Computed values

## Mo3Co in Pm-3n
GGA-PBEsol results
average DOS within approximately ±0.4 eV of the Fermi level: 1.160 states/eV per atom
spin polarization P close to the Fermi level: -13.44 %
G_Hill: 119.5 GPa
modulus of elasticity (Hill average): 312.7 GPa
C11: 512.5 GPa
C12: 151.6 GPa

## InBPAs in Pmm2, neutral In-on-P antisite, 32-atom cell
r²SCAN results
largest displacement of a host atom: 0.347 Å

## CdZn2O3 in Pm, N substituting for O (site 4 of 6), 8.33% N
BLYP results
net μ_spin per cell: 1 μB
largest single-site spin moment (m_max): 0.560 μB

## FeAlGe in P4/nmm
rev-vdW-DF2 results
average DOS within approximately ±0.2 eV of the Fermi level: 0.598 states/eV per atom